compound & space group & case & method & remark & result \\
\hline
free-standing wurtzite (P6_3mc) ZnO(0001) slab with 7 cation layers & - & 2×2 cell, with 2 × (OH⁻ added on the positive face and H⁺ added on the negative face), doped with 1 Ca for Zn per 36 Å² cell, dopants in the middle layers & PBEsol on r2SCAN+rVV10 geometries & not checked against measurements & solution energy (taking up rock-salt CaO and giving off wurtzite ZnO) 0.638 eV per Ca \\
gaseous FeF(CO)3 & - & name: tricarbonylfluoroiron & G0W0@ωB97X-D3(BJ)//ωB97X-D3(BJ) & not checked against measurements; a ground state's spin is unsure & binding energy of occupied level 13 (counted from the highest, with levels of like energy grouped) 19.9 eV; binding energy of occupied level 14 (counted from the highest, with levels of like energy grouped) 20.0 eV; binding energy of occupied level 15 (counted from the highest, with levels of like energy grouped) 33.1 eV; binding energy of occupied level 16 (counted from the highest, with levels of like energy grouped) 36.0 eV \\
gaseous FeBr(CO)2 & - & name: bromodicarbonyliron & binary-encounter-Bethe (BEB) theory on G0W0 levels//ωB97X-D3(BJ) & not checked against measurements; a ground state's spin is unsure & peak total electron-impact ionization cross section 14.0 Å²; electron energy at the peak of the ionization cross section 84 eV \\
theta-Al2O3 & C2/m & F–N complex (F_O–N_O), charge +1, spin 1/2, on the O site with 3 Al at a mean 1.83 Å and the O site with 3 Al at a mean 1.79 Å, about C1 symmetry, nucleus: N with 3 Al at 1.83 to 1.88 Å, part of the defect and with the most spin & DFT-HSE06 & - & isotropic ¹⁴N hyperfine coupling a 24.1 MHz; axial ¹⁴N hyperfine coupling b (A∥ = a + 2b) 40.0 MHz; quadrupole coupling eQVzz/h of ¹⁴N 5.55 MHz; field-gradient asymmetry η 0.13; net spin on the atom (in its Voronoi cell) 0.853 electrons; net s spin on the atom (in its PAW sphere) 0.020 electrons \\
c-BN & - & B-site Si (Si_B), charge 0, spin 1/2, about C3v symmetry, nucleus: N with 4 B at 1.57 Å, 4.67 Å from the atom with the most spin & DFT-HSE06 & this charge is never the stable one; the cell is far too small for this state & isotropic ¹⁴N hyperfine coupling a 13.9 MHz; axial ¹⁴N hyperfine coupling b (A∥ = a + 2b) 0.02 MHz; quadrupole coupling eQVzz/h of ¹⁴N -0.04 MHz; net spin on the atom (in its Voronoi cell) 0.004 electrons; net s spin on the atom (in its PAW sphere) 0.004 electrons \\
cubic Y2O3 & Ia-3 & Al on Y's site next to interstitial H, charge +1, on the Y site with 6 O at 2.25 to 2.33 Å, atom: Al with 4 O at 1.82 to 1.84 Å, part of the defect & HSE06 ΔSCF on r2SCAN geometries & such values missed their lab check, which had only other elements & core-level Al 2p binding-energy shift (relative to Al on Y's site at charge 0) 0.34 eV \\
α-cristobalite SiO2(101) at a hydroxyl coverage of 4.9 nm⁻² (one OH per silanol Si) & - & reaction O-SiH2I* + OH → O-SiHI* + H2O (hydrogen abstraction by a radical; following O-H* + SiH2I2 → O-SiH2I* + HI; the grafted Si is bonded to one O of the surface), 1.63 nm² cell & transition-state theory on HSE06-D3(BJ)//r2SCAN+rVV10 with a CCSD(T) cluster correction & not checked against measurements; a lower path may exist; depends by tenths of an eV on whether the radical is hydrogen-bonded; depends on whether the radical takes a hydrogen bond; the saddle may be that of another motion & log10 of the rate of crossing the barrier in s⁻¹ (from the gas at 1 Torr, per free site, 200 °C) 4.9; log10 of the rate of crossing the barrier in s⁻¹ (from the gas at 1 Torr, per free site, 300 °C) 4.8; log10 of the rate of crossing the barrier in s⁻¹ (from the gas at 1 Torr, per free site, 400 °C) 4.7; log10 of the rate constant of crossing the barrier in s⁻¹ (from the adsorbed state, 100 °C) 11.0; log10 of the rate constant of crossing the barrier in s⁻¹ (from the adsorbed state, 200 °C) 11.5; log10 of the rate constant of crossing the barrier in s⁻¹ (from the adsorbed state, 300 °C) 11.8 \\
a-In-Zn-O (cation ratio In:Zn = 2:1) & - & O atom (bonded to 2 In and 1 Zn; 2.86 Å from the defect) at two interstitial H from a split H2 (charge 0; as one H on metal and a hydroxyl; the metals nearest to either H are Zn at 1.6 Å, Zn at 1.7 Å, In at 2.6 Å, Zn at 2.6 Å and In at 2.6 Å) & DFT-r2SCAN & such values missed their lab check; a learned potential made the glass & quadrupole coupling C_Q of ¹⁷O 5.18 MHz; field-gradient asymmetry η 0.49 \\
cubic Ni3Si & Pm-3m & I at a vacancy trap on the Ni sublattice, I next to 11 Ni and 1 Si, one Si atom moved from its own site to a site of Ni & RPBE on rescaled r2SCAN geometries & not checked against measurements; the lowest interstitial has a host atom off its site, which may take a high barrier to reach; the whole cell distorts with the interstitial, so it may depend much on the cell's size; the small cell strains the interstitial, raising its energy & binding energy of interstitial I to the vacancy (positive if they attract, without zero-point energy) 3.73 eV; binding energy of interstitial I to the vacancy (positive if they attract, with zero-point energy from r2SCAN) 3.73 eV \\
amorphous In-Ga-Zn oxide (In:Ga:Zn = 2:3:1) & - & 36 Ga atoms, defect-free, quenched sample 3 & DFT-r2SCAN & not checked against measurements; a learned potential made the glass & mean initial-state Ga 1s binding-energy shift (of the 22 bonded to 4 O, relative to the mean of all) 0.05 eV; mean initial-state Ga 1s binding-energy shift (of the 14 bonded to 5 O, relative to the mean of all) -0.08 eV \\
amorphous phase of In-Ga-Zn-O with 2:1:3 cation stoichiometry & - & Zn atom (bonded to 4 O; 3.19 Å from the defect) at interstitial H (charge +1; as a hydroxyl; nearest metals Zn at 2.2 Å, Zn at 2.4 Å, Zn at 2.4 Å, Zn at 2.5 Å and Zn at 3.2 Å) & DFT-r2SCAN & such values missed their lab check; a learned potential made the glass; includes a lasting rearrangement of the glass & quadrupole coupling C_Q of ⁶⁷Zn -14.3 MHz; field-gradient asymmetry η 0.55 \\
amorphous phase of In-Ga-Zn-O with 2:1:1 cation stoichiometry & - & Ga atom (bonded to 4 O; 3.82 Å from the defect) at an O vacancy holding one H (charge -1; as H on metal; the missing O was bonded to 1 Ga and 2 Zn; nearest metals Zn at 1.6 Å, Ga at 1.6 Å, Zn at 2.6 Å, Zn at 2.7 Å and Zn at 3.4 Å) & HSE06 on r2SCAN geometries & such values missed their lab check; a learned potential made the glass; it may ionize in a larger cell; metals trap two of the electrons, and in HSE06 such forms are almost never as stable as charge +1 & quadrupole coupling C_Q of ⁷¹Ga -13.1 MHz \\
GaN & - & Ga-site Au (Au_Ga), charge 0, spin 1, about Cs symmetry, nucleus: N with 3 Ga at 1.88 to 1.93 Å and 1 Au at 2.12 Å, 2.12 Å from the atom with the most spin, mean of 2 alike & DFT-HSE06 & the ground state is unsure & net p spin on the atom (in its PAW sphere) 0.111 electrons \\
reaction Ta((CH3)3CN)(HN(CH3)2)(N(CH3)2)N* → Ta((CH3)3CN)(N(CH3)2)N* + HN(CH3)2* on N-terminated ε-TaN(10-11) & - & - & harmonic transition-state theory on rev-vdW-DF2 & this method missed its lab check on barriers & log10 of the forward rate constant in s⁻¹ (200 °C) 6.9; log10 of the forward rate constant in s⁻¹ (300 °C) 8.4; log10 of the forward rate constant in s⁻¹ (400 °C) 9.5; log10 of the backward rate constant in s⁻¹ (300 °C, per site at unit coverages) -0.6 \\
SnO2(s) & P42/mnm & etch reaction SnO2(s) + 4 CF3COOH(g) → Sn(CF3COO)4(g) + 2 H2O(g) & RPBE//r2SCAN+rVV10 & only r2SCAN+rVV10 has a lab check's verdict & overall reaction energy per atom removed 0.18 eV \\
OsAl & Pm-3m & Sc on Al's site & DFT-r2SCAN & - & Bader charge of Sc 1.53 e; magnetic moment of Sc 0 μB; relaxation volume 6.2 Å³; shortest Sc-Os distance 2.68 Å; shortest Sc-Al distance 2.98 Å \\